{"formula": "gaseous ZrOBr", "case": "name: bromooxozirconium", "xc": "binary-encounter-Bethe (BEB) theory on Hartree-Fock orbitals with an ωB97M-V threshold", "remark": "not checked against measurements; Hartree-Fock's electronic state may differ from DFT's", "⟨σ_ion v⟩ for Maxwellian electrons at kT_e = 2 eV [m³/s]": 7e-16, "⟨σ_ion v⟩ for Maxwellian electrons at kT_e = 3 eV [m³/s]": 4e-15, "⟨σ_ion v⟩ for Maxwellian electrons at kT_e = 5 eV [m³/s]": 2e-14, "⟨σ_ion v⟩ for Maxwellian electrons at kT_e = 10 eV [m³/s]": 8.7e-14}
{"formula": "P42/nmc tetragonal Hf₀.₅Zr₀.₅O₂, Ga on 12.5% of cation sites, compensating O vacancies on 3.12% of O sites", "case": "clamped to the polar phase's (001) plane at -2% biaxial strain, in its own lowest orientation, one quasi-random Hf14Zr14Ga4O62 cell", "xc": "r2SCAN+rVV10", "remark": "the tetragonal cell is distorted, and is tetragonal only on average", "cell volume per cation [Å³]": 32.34, "mean of the two in-plane normal stresses (positive in tension) [GPa]": -5.6}
{"formula": "amorphous InGaZnO_x (In/Ga/Zn molar ratio 1/1/2)", "case": "Zn atom (bonded to 4 O at 1.90 to 2.09 Å), defect-free, quenched sample 5", "xc": "r2SCAN", "remark": "such values missed their lab check; a learned potential made the glass", "C_Q(⁶⁷Zn) [MHz]": 22.8, "asymmetry parameter of the nuclear quadrupole interaction": 0.87}
{"formula": "gaseous MoO(OH)", "case": "name: hydroxooxomolybdenum", "xc": "ωB97M-V without VV10//ωB97X-D3(BJ)", "μ [D]": 2.34}
{"formula": "Rh", "sg": "Fm-3m", "case": "free-standing 1.1 nm thick (111) film, 5 atomic layers, 300 K, current along [10-1]", "xc": "PBEsol + non-self-consistent spin-orbit coupling on rescaled r2SCAN geometries", "remark": "not checked against measurements; functionals differ widely on its moments", "Sharvin conductance per width GSh/W at a Fermi-level offset of -0.2 eV [G₀/nm]": 27.6, "Sharvin conductance per width GSh/W at a Fermi-level offset of -0.1 eV [G₀/nm]": 26.5, "Sharvin conductance per width GSh/W at a Fermi-level offset of +0.1 eV [G₀/nm]": 25.4, "Sharvin conductance per width GSh/W at a Fermi-level offset of +0.2 eV [G₀/nm]": 24.9}
{"formula": "SiGe", "sg": "F-43m", "case": "recoiling Si atom, bonded to 4 Ge, 144-atom cell at 0 K, kicked along [0.34 0.92 -1], 49° from pointing at a bonded neighbour, on a line that passes 1.0 Å from the Si atom 3.8 Å ahead, one trajectory after a recoil of 10.9 eV", "xc": "PBEsol on r2SCAN geometries", "remark": "not checked against measurements", "maximum potential energy along the trajectory relative to the perfect crystal [eV]": 7.70}
{"formula": "two-atom system of uncharged Ne and Ba in free space", "case": "lowest electronic state found, spin-unrestricted", "xc": "scalar-relativistic r2SCAN", "net number of unpaired electrons at 1.2 Å": 0.00, "net number of unpaired electrons at 1.3 Å": 0.00, "net number of unpaired electrons at 1.4 Å": 0.00, "net number of unpaired electrons at 1.5 Å": 0.00, "net number of unpaired electrons at 1.6 Å": 0.00, "net number of unpaired electrons at 1.8 Å": 0.00}
{"formula": "a 5-atom Ag cluster on monolayer 1T-HfS2", "case": "lowest heaped or upright form", "xc": "r2SCAN+rVV10", "minimum Ag-Ag interatomic distance in the cluster [Å]": 2.65, "closest contact with a surface S atom [Å]": 2.45, "Q_Bader of the cluster [e]": 0.68, "Hirshfeld-partitioned net spin moment on the supported cluster [μ_B]": 0.0, "adhesion energy from a single-point free-cluster reference at the supported geometry (positive if bound) [eV]": 2.86}
{"formula": "reaction Mo((CH3)3CN)2(N(CH3)2)2* → Mo((CH3)3CN)(N(CH3)2)2* + (CH3)3CN* on Mo(110) precovered with 4.6 NH per nm²", "case": "1.75 nm² cell", "xc": "rev-vdW-DF2", "Mo–N distance in the transition state, breaking bond [Å]": 3.59, "transition-state imaginary-mode wavenumber with immobile slab atoms, sign dropped [cm^-1]": 105, "q_ads(TS), net Bader charge [e]": -1.72, "zero-point energy contribution to the forward activation barrier [eV]": -0.01}
{"formula": "amorphous HfO₂ with 6.7 OH/nm²", "case": "reaction O-H* + Hf(NMe2)4 → O-Hf(NMe2)3* + HNMe2 (Hf(NMe2)4 = tetrakis(dimethylamido)hafnium) at a full inhibitor layer of (dimethylamino)trimethylsilane (bound by SiMe3(NMe2) + H* → SiC3H9* + C2H7N; 2.5 per nm²), less one molecule per cell,, 1.19 nm² cell", "xc": "HSE06-D3(BJ)//r2SCAN+rVV10", "remark": "not checked against measurements; one patch of a glass that a learned potential made", "ΔE_rxn (separated reactants → adsorbed products) [eV]": -1.58, "ΔEr for non-interacting reactants going to non-interacting products [eV]": -1.64}
{"formula": "one O atom on free-standing monovacancy (V_C) graphene", "xc": "RPBE-D3(0) on r2SCAN+rVV10 geometries", "remark": "barely checked against measurements", "adsorption energy at the most favorable site (isolated-atom reference, positive if exothermic) [eV]": 7.23, "energy relative to ½ O2 (at its deepest site) [eV]": -4.35, "energy relative to an adatom on the pristine sheet (at its deepest site) [eV]": -5.41}
{"formula": "gaseous MnI3", "case": "name: manganese triiodide", "xc": "ωB97M-V without VV10//ωB97X-D3(BJ)", "remark": "spin-contaminated", "μ [D]": 2.15}
{"formula": "the reaction NiCp2* + H* → Ni(Cp)* + CpH* on Ni/Si-terminated NiSi(111)", "xc": "harmonic transition-state theory on r2SCAN+rVV10//rev-vdW-DF2", "remark": "the same calculation in rev-vdW-DF2 missed its lab check on barriers; the surface itself rearranges; the saddle is only one stage's, and another may be higher; DFT didn't follow the whole path", "200 °C forward rate constant per site at unit coverages, log10(k/s⁻¹)": -5.0, "300 °C forward rate constant per site at unit coverages, log10(k/s⁻¹)": -1.9, "400 °C forward rate constant per site at unit coverages, log10(k/s⁻¹)": 0.3, "log10 of the reverse rate constant in s⁻¹ at 300 °C, per site at unit coverages": -21.7}
{"formula": "dangling bond of Si3≡C• type near the SiO₂/4H-SiC(11̄00) interface", "case": "0.2 Å into the 4H-SiC from interface 1, total charge 0, reaction: C• + H2 → C-H + H", "xc": "r2SCAN+rVV10", "remark": "one path at one site in one model; the same calculation in HSE06 missed its lab check", "ΔE‡ (forward) [eV]": 0.50, "Ea,rev [eV]": 0.40, "ΔE_rxn [eV]": 0.09}
{"formula": "monoclinic HfO₂ (P21/c) containing W substituents at 6.25% of cation sites, with charge neutrality kept by cation vacancies at 3.12% of cation sites", "case": "stress-free, one quasi-random Hf29W2O64 cell", "xc": "LDA", "remark": "not checked against measurements", "pseudocubic short-axis length [Å]": 5.039, "middle pseudocubic lattice parameter [Å]": 5.135, "longest pseudocubic lattice parameter [Å]": 5.184}
{"formula": "InP:S (F-43m, N_S = 6.1×10²⁰ cm⁻³, 3.12% of P sites)", "case": "periodic array of neutral dopants, at the undoped r2SCAN+rVV10 lattice, no spin-orbit coupling", "xc": "HSE06 on r2SCAN geometries", "remark": "not checked against measurements; the sampled k-points may miss some valleys", "penetration of the Fermi level into the conduction band of the impurity-free host with as many electrons in a uniform positive background [eV]": 0.990}